DFT results

Compound  System  Method  Remark  Result
InGaZnO4 with an amorphous structure  In atom (bonded to 5 O at 2.02 to 2.55 Å), undefected host, quenched structure no. 3  HSE06 on r2SCAN geometries  such values missed their lab check, which had only other elements; a learned potential made the glass  C_Q(¹¹⁵In) -128 MHz
amorphous SiO2 with 4.1 OH per nm²  reaction [C2H3O2]* + Ru(chd)(CO)3 → [C2H3O2]Ru(chd)(CO)2* + CO (Ru(chd)(CO)3 = tricarbonyl(1,3-cyclohexadiene)ruthenium) at a full inhibitor layer of acetic acid (bound by AcOH + OH* → C2H3O2* + H2O; 3.4 per nm²), less one molecule per cell,, 1.45 nm² cell  ωB97M-V//r2SCAN+rVV10  not checked against measurements; one patch of a glass that a learned potential made; the slab has a lower form  energy change of reaction from isolated reactants to adsorbed products 0.41 eV; ΔE_rxn (separated reactants → separated products) 0.66 eV
non-crystalline HfO2 carrying 6.7 OH per nm² of surface  C atom (bonded to 2 N, and to Hf of the surface) of intact adsorbed 1,3-dimethylimidazol-2-ylidene, θ = 0.84 nm⁻²  PBEsol ΔSCF on r2SCAN+rVV10 geometries  not checked against measurements; one small patch, and a learned potential made the glass  core-level C 1s binding-energy shift (relative to C bonded to 2 N in gaseous IMe) 0.11 eV